First-principles data

Within r2SCAN meta-GGA, intermetallic Nd<sub>2</sub>IrAg (100) [P2<sub>1</sub>/m, No. 11] is found to have a workfunction of 2.76 eV. The (10-10) face of yttrium tin nitride (Y<sub>3</sub>SnN<sub>2</sub>) [P6<sub>3</sub>/mmc, No. 194] was studied in r2SCAN meta-GGA, where its workfunction equals 2.79 eV. The (001) surface of Fe4RhGe [P4/mmm] was studied in r2SCAN meta-GGA, where its workfunction equals 4.76 eV. Within r2SCAN meta-GGA, the (010) surface of HfZr4O [C2/c] is found to have a workfunction of 3.70 eV. kappa-phase Zr<sub>9</sub>Mo<sub>4</sub>Co (0001) (spin polarization neglected) was studied in r2SCAN meta-GGA, where its workfunction equals 3.15 eV. Within r2SCAN meta-GGA, Ti<sub>4</sub>CN (110) [Imma, No. 74] is found to have a workfunction of 3.74 eV. Experiment gives Ni (Fm-3m) a work function of 4.9 eV (photoelectric). Within r2SCAN meta-GGA, hexagonal close-packed Ni (0001) is found to have a workfunction of 4.93 eV. The (214) surface of Ta5W3 [P4/mmm] was studied in r2SCAN+rVV10, where its workfunction equals 4.11 eV. Within r2SCAN meta-GGA, the (310) surface of Th5BS4 [I4/m] is found to have a workfunction of 2.39 eV. Within r2SCAN meta-GGA, the (151) face of manganese iron boride (MnFeB<sub>3</sub>) [Cmcm, No. 63] is found to have a workfunction of 4.64 eV. The (010) face of yttrium beryllium selenide (Y<sub>6</sub>BeSe<sub>5</sub>) [C2/m, No. 12] was studied in r2SCAN meta-GGA, where its workfunction equals 2.71 eV. Within r2SCAN+rVV10, intermetallic Ta<sub>3</sub>Ni<sub>7</sub> (-321) [P-1, No. 2] (spin polarization neglected) is found to have a workfunction of 4.83 eV.